We ran HSE03 on a two-dimensional crystal of CdSc2Se4 (bilayer, one layer rotated by 180°, Se directly above Sc) (remark: doubtful) and found that its electron affinity χ is 3.88 eV.